GGA-PBEsol run on CrZrNbN3 (I4mm, #107) finished: formation energy from the elements = -1.21 eV atom⁻¹
LDA+U run on TmCsTe2 (R-3m, #166) finished: net spin moment = 0.34 μB/atom
AM05 run on Fe2Ni (Immm, #71), +2% biaxial strain parallel to (010) finished: DOS within ~0.2 eV of EF = 0.864 states/eV per atom, average Fermi velocity = 2.994 10⁵ m/s, spin polarization near EF = -62.46 %, max. atomic spin moment ms = 2.560 μB
PET-OMat-S (machine-learned potential) run on Ge5MoRh4 (P4/mmm, #123) (remark: without LO-TO splitting) finished: ω_max(Γ) = 202 1/cm